DFT results

compound & space group & system & method & result \\
\hline
V2O2(CN2) & P-3m1, No. 164 & - & r2SCAN & mean on site force constant (V) 294 N/m; mean on site force constant (C) 869 N/m; mean on site force constant (O) 273 N/m; mean on site force constant (N) 492 N/m \\
Mg6Bi2PN & Fm-3m, No. 225 & electrons & HSE06 + spin-orbit coupling & Seebeck coefficient at 600 K (doping 1e+18 per cm³) -493 μV/K; Seebeck coefficient at 600 K (doping 1e+19 per cm³) -306 μV/K; Seebeck coefficient at 600 K (doping 1e+20 per cm³) -143 μV/K \\
rubidium terbium zinc telluride (RbTbZnTe3) & Cmcm, No. 63 & - & r²SCAN+rVV10 & rms displacement along one axis at 298 K (Rb) 0.165 Å; rms displacement along one axis at 298 K (Tb) 0.117 Å; rms displacement along one axis at 298 K (Zn) 0.132 Å; rms displacement along one axis at 298 K (Te) 0.117 Å \\
iron indium selenide & I-42m, No. 121 & - & r²SCAN+rVV10 & isochoric specific heat at 298 K 0.277 J/(g K) \\